Computed values

Pd2Si (space group P-62m), Al migration by the vacancy mechanism, on Pd's site, paired with a vacancy of Pd, rich limits set by the pure elements or spontaneous vacancies, ignoring other compounds
functional: optB86b-vdW on r2SCAN geometries
remark: the same calculation in r2SCAN missed its lab check; diffusion in real samples may be far faster
Ea for diffusion, equilibrium cv, Pd-rich: 2.63 eV
Ea for diffusion, equilibrium cv, Si-rich: 1.62 eV

hexagonal Ti (space group P6_3/mmc), dissolved Os
functional: PBEsol on r2SCAN geometries
remark: the same calculation in r2SCAN missed its lab check on differences between solutes; this route is in doubt
activation energy for vacancy-mediated diffusion at equilibrium, referenced to the most stable site: 2.83 eV

amorphous SiO2 (4.1 F nm⁻²), etch step (*O)2SiF2 + Cl2(g) → (*O)SiClF2 + *OCl (Cl2 breaking the Si-O back bond), one Si at the site coordinated before the step to F at 1.56 and 1.58 Å and O at 1.60 and 1.61 Å, 1.45 nm² simulation cell
functional: transition-state theory on rev-vdW-DF2//r2SCAN+rVV10
remark: r2SCAN+rVV10 missed its lab check on barriers; a lower path may exist; one patch of a glass that a learned potential made; one site of one small amorphous model; the surface is metastable, as it has a lower form
log10 of the pseudo-first-order rate constant in s⁻¹ per free site, from the gas at 1 Torr and 25 °C: -38.0
log10 of the pseudo-first-order rate constant in s⁻¹ per free site, from the gas at 1 Torr and 250 °C: -20.6
log10 of the pseudo-first-order rate constant in s⁻¹ per free site, from the gas at 1 Torr and 600 °C: -11.2
log10 of the rate coefficient in s⁻¹ for crossing the activation barrier from the adsorbed state, 25 °C: -32.6
log10 of the rate coefficient in s⁻¹ for crossing the activation barrier from the adsorbed state, 250 °C: -13.4
log10 of the rate coefficient in s⁻¹ for crossing the activation barrier from the adsorbed state, 600 °C: -3.2

t-ZrO2 (space group P42/nmc) co-doped with 3.12% La and 3.12% Sc on cation sites plus 1.56% compensating V_O per O site, no applied stress, one SQS realization with cell contents Zr30LaScO63
functional: r2SCAN+rVV10
remark: this method missed its lab check
total energy relative to the ferroelectric orthorhombic phase (Pca21): 7.3 meV per formula unit

Zn(C2H5)2* dissociation to Zn(C2H5)* + C2H5* on Ir(111) with 3.1 acac/nm² preadsorbed, 1.61 nm² cell, acac: acetylacetonate
functional: rev-vdW-DF2
remark: the layer has a lower arrangement that the search missed; the layer rearranges into a higher form than its reference, and a lower one may exist; the search may have missed a lower arrangement of the layer; getting through the layer probably has a higher barrier
d(Zn–C) at the transition state for the bond being cleaved: 2.30 Å
absolute value of the transition-state imaginary frequency, frozen slab: 87 cm-1
Q_ads^TS (Bader, net): 0.13 e
ZPVE correction to the forward barrier height: -0.01 eV

AlN, Hf at the Al position neighboring Si at the Al position, charge +1, spin 1/2, about C1 symmetry, nucleus: Si with 4 N at 1.73 to 1.78 Å, part of the defect, 3.25 Å from the atom with the most spin
functional: DD-PBE0 on HSE06 geometries
remark: sensitive to the k-mesh; the isotropic part lacks core polarization
²⁹Si isotropic hyperfine coupling constant: -76.5 MHz
A_dip(²⁹Si) (A∥ = A_iso + 2A_dip): -2.92 MHz

reaction H2O2* → 2 OH* on Rh(111) precovered with 2.5 Me-amd per nm², 1.57 nm² cell, Me-amd: N,N'-dimethylacetamidinate
functional: harmonic transition-state theory on RPBE//rev-vdW-DF2
remark: any barrier to entering the layer is left out
log10 of the unblocked reaction probability per gas-surface encounter at 300 °C (no blocking by the layer): -3.7

rutile TiO2 (space group P42/mnm), Ni on Ti's site, charge 0, atom: O with 1 Ni at 1.89 Å and 2 Ti at 1.93 to 2.00 Å, 1.9 Å from the defect
functional: DFT (r2SCAN)
remark: metastable, as the same atoms form a lower defect; the ground state's spin is unsure
ground-state q_Bader(O): -1.04 e
defect-induced change in the Bader charge on oxygen: 0.13 e

gaseous TeMe(NHtBu), name: (tert-butylamido)(methyl)tellurium
functional: G0W0@ωB97X-D3(BJ)//ωB97X-D3(BJ)
remark: not checked against measurements
ionization energy of occupied level 14, counted from the highest, degenerate levels grouped: 18.8 eV
ionization energy of occupied level 15, counted from the highest, degenerate levels grouped: 22.3 eV
ionization energy of occupied level 16, counted from the highest, degenerate levels grouped: 22.7 eV
ionization energy of occupied level 17, counted from the highest, degenerate levels grouped: 24.2 eV
ionization energy of occupied level 18, counted from the highest, degenerate levels grouped: 27.4 eV

amorphous InGaZnO4 with 6.9 OH per nm², band of the O-H stretch of hydrogen-bonded OH bonded to Ga and In (one mode per cell) at the reacting site after the step O-H* + TiCl4 → O-TiCl3* + HCl, 1.2 nm² cell
functional: DFT (PBEsol)
remark: not checked against measurements; one small patch, and a learned potential made the glass; the product may have lower forms
integrated IR absorption intensity per cell, polarised along the surface normal: 44 km/mol

amorphous phase of In-Ga-Zn-O with 2:1:3 cation stoichiometry, O atom (neighbours Zn at 1.94 Å (which has 5 O), Zn at 2.01 Å (4 O), In at 2.21 Å (6 O), In at 2.21 Å (5 O); 3.73 Å from the defect) at an O vacancy (charge 0; the missing O was bonded to 1 Ga and 3 Zn; nearest metals Ga at 1.6 Å, Zn at 1.7 Å, Zn at 1.9 Å, Zn at 2.4 Å and Zn at 3.4 Å)
functional: r2SCAN with a full core hole
remark: such values missed their lab check; a learned potential made the glass
O K-edge absorption onset shift relative to the same atom without the defect: -0.43 eV
shift of the intensity-weighted mean energy of the O K-edge absorption vs. the same atom with the defect absent: 0.08 eV

tetragonal SrTiO3 (space group I4/mcm), Co on Ti's site, net spin 2 μB at charge +1 and 1 μB at charge 0
functional: DD-r2SCAN
remark: the same atoms are lower as another defect; the spin is unsure; depends on the cell's size; may include a distortion of the host itself; such values missed their lab check
emission FWHM at 0 K for electron capture in charge state +1: 0.53 eV

corundum (Al2O3), Sc at the Al position, charge +1, spin 1/2, about C1 symmetry, nucleus: Al with 6 O at 1.82 to 2.01 Å, 2.01 Å from the atom with the most spin
functional: hybrid DFT (HSE06)
remark: the isotropic part lacks core polarization
principal ²⁷Al hyperfine coupling of smallest magnitude: -7.49 MHz
intermediate-magnitude principal value of the ²⁷Al hyperfine tensor: -9.38 MHz
largest-magnitude principal value of the ²⁷Al hyperfine tensor: -9.85 MHz

β-Si3N4(10-10) with 4.5 NH2 and 4.5 NH per nm², etch step (*N)2SiF2 + HF(g) → (*N)SiF3 + *NH (HF breaking the Si-N back bond; once the site has reacted with 1 HF), 1.32 nm² cell
functional: r2SCAN+rVV10
equilibrium length of the product's new Si-F bond: 1.66 Å
equilibrium length of the product's new N-H bond: 1.01 Å

ZnF2(110) + 1 ZnF2 unit, ligand transfer F* + SiHCl(CH3)2 → Cl* + SiHF(CH3)2, which hands Cl to the added Zn atom (originally bonded to 5 F), 1.65 nm² surface cell
functional: ωB97M-V//r2SCAN+rVV10
remark: r2SCAN+rVV10 missed its lab check on barriers
activation barrier relative to the adsorbed state: 0.49 eV
ETS − E_separated reactants: -0.55 eV
backward barrier from the adsorbed product state: 0.99 eV

non-crystalline Y2Si2O7, one Ne atom, at one cell's bottleneck, in a ring of 3 Y, 2 Si and 5 O atoms, centred 1.42 Å from the nearest atom of the undisturbed glass, closest contact Ne to O 2.32 Å
functional: r2SCAN on r2SCAN+rVV10 geometries
remark: not checked against measurements; a learned potential made the glass; bonds of the glass change
activation energy for permeation, from the gas phase to the top of the easiest path through the glass: 1.45 eV
diffusion barrier (highest point on the lowest-barrier path through the glass, relative to the lowest-energy site): 1.34 eV